Calculated properties

compound, space group, functional, volume [Å³ per atom]
ZrTa2Nb2, C2/m, HSE06, 19
CrPbS2, R-3m, PBEsol, 21